Computed values

Within r2SCAN, an In atom (bonded to 5 O; 3.25 Å from the defect) at an O vacancy holding one H (charge -1; as H on metal; the missing O was bonded to 1 In and 2 Ga; nearest metals In at 1.7 Å, Ga at 1.9 Å, Ga at 2.4 Å, In at 3.2 Å and Ga at 3.4 Å) in amorphous In-Ga oxide (In:Ga = 2:1) (remark: not checked against measurements; a learned potential made the glass; it may ionize in a larger cell; metals trap two of the electrons, and in HSE06 such forms are almost never as stable as charge +1; without the cell's charged background, about 0.2 eV higher per unit of positive charge; with the core hole its sign may differ) is found to have an initial-state In 1s binding-energy shift (relative to its element's mean in the defect-free film) of -0.12 eV and an initial-state In 1s binding-energy shift (relative to the same atom without the defect) of -0.05 eV. Within r2SCAN, an O atom (bonded to 3 In and 1 Ga; 3.83 Å from the defect) at an O vacancy with one H 2.9 Å away (charge -1; as H on metal; the missing O was bonded to 2 In, 1 Ga and 1 Zn; the metals nearest to the vacant site are Ga at 1.6 Å, In at 1.9 Å, Zn at 2.3 Å, In at 2.3 Å and Zn at 3.0 Å) in amorphous In-Ga-Zn-O (In:Ga:Zn = 2:1:1) (remark: such values missed their lab check; a learned potential made the glass; it may ionize in a larger cell; metals trap two of the electrons, and in HSE06 such forms are almost never as stable as charge +1) is found to have a quadrupole coupling C_Q of ¹⁷O of 2.93 MHz and a field-gradient asymmetry η of 0.70. gas-phase abstraction from Al(C$_2$H$_5$)$_3$ by atomic fluorine to form Al(C$_2$H$_4$)(C$_2$H$_5$)$_2$ and HF was studied in CCSD(T)//ωB97X-D3(BJ), where its reaction enthalpy at 298 K equals -204.0 kJ/mol. A Ga atom (neighbours O at 1.80, 1.81, 1.85 and 1.91 Å; nearest metal Ga at 2.85 Å; 2.44 Å from the defect) at interstitial H (charge +1; as a hydroxyl; nearest metals Ga at 2.4 Å, Ga at 2.5 Å, Ga at 2.5 Å, Zn at 2.6 Å and In at 3.1 Å) in amorphous In-Ga-Zn-O (In:Ga:Zn = 1:3:2) was studied in LAK on r2SCAN geometries (remark: such values missed their lab check; a learned potential made the glass), where its quadrupole coupling C_Q of ⁷¹Ga equals -22.7 MHz and its field-gradient asymmetry η equals 0.79. CH$_3$N(CH$_2$)CH$_3$* dissociating to CH$_3$N(CH$_2$)CH$_2$* + H* on Al/Cu-terminated η2-CuAl(001) (b < c < a) was studied in optB88-vdW//rev-vdW-DF2 (remark: not checked against measurements), where its reaction energy (each species adsorbed separately) equals -0.10 eV. Within DD-PBE0 on HSE06 geometries, vanadium at the Si position in beta-silicon nitride (charge -1, spin 1, about Cs symmetry, nucleus: Si with 4 N at 1.67 to 1.75 Å, 2.96 Å from the atom with the most spin, mean of 2 alike) (remark: the isotropic part lacks core polarization) is found to have an isotropic ²⁹Si hyperfine coupling a of -10.2 MHz and an axial ²⁹Si hyperfine coupling b (A∥ = a + 2b) of -0.79 MHz. Within r2SCAN, a Zn atom (bonded to 3 O; 3.61 Å from the defect) at an O vacancy (charge 0; the missing O was bonded to 4 Zn; nearest metals Zn at 1.6 Å, Zn at 1.7 Å, Zn at 1.7 Å, Zn at 2.0 Å and Zn at 3.1 Å) in non-crystalline Ga-Zn oxide of metal composition Ga:Zn = 1:5 (remark: such values missed their lab check; a learned potential made the glass) is found to have a quadrupole coupling C_Q of ⁶⁷Zn of 51.7 MHz and a field-gradient asymmetry η of 0.27. NH2 adsorbed on Ru(0001) precovered with 9.8 CO per nm² (1.02 nm² cell) was studied in r2SCAN+rVV10//rev-vdW-DF2 (remark: the same calculation in rev-vdW-DF2 missed its lab check on clean surfaces), where its formation energy (against NH3(g) and H2(g)) equals -0.80 eV and its change in adsorption energy from the clean surface (positive if weaker) equals 0.01 eV.